First-principles data

product complex of the gas-phase ligand exchange Hf(N(CH3)2)4 + AlCl3 → Hf(N(CH3)2)3Cl + Al(N(CH3)2)Cl2, spin multiplicity 1; ωB97X-D3(BJ); aluminum–nitrogen distance for the bond that the reaction forms 1.88 Å; Mayer bond order of the Al–N bond formed in the reaction 0.75
product complex of the gas-phase ligand exchange Ti(N(CH3)2)4 + AlI3 → Ti(N(CH3)2)3I + Al(N(CH3)2)I2, spin multiplicity 1; ωB97X-D3(BJ); aluminum–nitrogen distance for the bond that the reaction forms 1.89 Å; Mayer bond order of the Al–N bond formed in the reaction 0.75